DFT results

PBE run on GaAlNAs in P3m1, trigonal finished: average volume per atom = 17 Å³ per atom
rev-vdW-DF2 run on TiSnS3Se in P3m1, trigonal, (0001)-plane biaxial strain: +2.4% (remark: doubtful: the gap is so narrow that the bands may be crossed or inverted) finished: calculated minimum direct band gap = 0.338 eV